DFT results

With WC, we obtain for Ag2CuAl (space group Imm2, #44) an electronic density of states near the Fermi level (within about 0.2 eV) of 0.277 states/eV per atom and a Fermi-surface average of v_F of 10.51 10⁵ m/s.
Calculations on La3SnC (space group Imm2) (on the lattice of La3SnO) with PBEsol yield an electronic density of states near the Fermi level (within about 0.2 eV) of 0.802 states/eV per atom, an orientationally averaged unscreened plasma frequency of 2.603 eV and an orientationally averaged ρλ figure of merit of 21.04 10⁻¹⁶ Ω m².
With r2SCAN, we obtain for YPd2Ge2 (space group I4/mmm) (+1% uniaxial strain along [100]) an electronic density of states near the Fermi level (within about 0.2 eV) of 0.466 states/eV per atom, a ΔE vs. the undeformed cell of 0.534 meV/atom and a uniaxial normal stress (compression negative) of 1.168 GPa.
With OFR2, we obtain for HfGa7 (space group Fm-3m) an electronic density of states near the Fermi level (within about 0.2 eV) of 0.462 states/eV per atom.
Calculations on NaPd2 (space group Fd-3m, #227) with PBEsol yield an electronic density of states near the Fermi level (within about 0.2 eV) of 0.498 states/eV per atom, a shear modulus (VRH average) of 48.73 GPa, an aggregate Young's modulus Y (VRH) of 125.0 GPa, a C11 of 146.6 GPa, a C12 of 70.84 GPa and a C44 of 57.70 GPa.
Calculations on CuNiP (space group F-43m, #216) with PBEsol yield an electronic density of states near the Fermi level (within about 0.2 eV) of 0.559 states/eV per atom, a Fermi-surface average of v_F of 6.588 10⁵ m/s, a shear modulus (VRH average) of 60.18 GPa, an aggregate Young's modulus Y (VRH) of 161.8 GPa, a C11 of 240.6 GPa and a C12 of 140.1 GPa.
With vdW-DF-cx, we obtain for WRuNi2 (space group P4/mmm) an electronic density of states near the Fermi level (within about 0.2 eV) of 0.709 states/eV per atom and a Fermi-surface average of v_F of 2.800 10⁵ m/s.
Calculations on Ta2CoAl3 (space group R-3m, #166) (under uniaxial strain of +1% in the [11-20] direction, other dimensions fixed) with r2SCAN yield an electronic density of states near the Fermi level (within about 0.2 eV) of 0.756 states/eV per atom, a ΔE vs. the undeformed cell of 1.520 meV/atom and a uniaxial normal stress (compression negative) of 3.269 GPa.
With rev-vdW-DF2, we obtain for Zr5Al (space group Cmmm, #65) an electronic density of states near the Fermi level (within about 0.2 eV) of 1.124 states/eV per atom.
Calculations on Ca2Zn2In (space group Immm, #71) with WC yield an electronic density of states near the Fermi level (within about 0.2 eV) of 0.503 states/eV per atom.
Calculations on SrRhGa (space group P4/nmm, #129) ((001) in-plane biaxial strain of +0.75%) with r²SCAN+SOC yield an electronic density of states near the Fermi level (within about 0.2 eV) of 0.224 states/eV per atom, a ΔE vs. the undeformed cell of 0.899 meV/atom and an average of the two in-plane principal stresses (tension taken as positive) of 0.955 GPa.
Calculations on Pd5Al3 (space group Cmmm) with PBEsol yield an electronic density of states near the Fermi level (within about 0.2 eV) of 0.344 states/eV per atom, a shear modulus (VRH average) of 70.99 GPa, an aggregate Young's modulus Y (VRH) of 188.3 GPa, a Poisson's ratio ν_H in the Hill approximation of 0.326, a speed of sound (longitudinal, polycrystalline) of 5.530 km/s and a speed of sound (shear waves, polycrystal) of 2.808 km/s.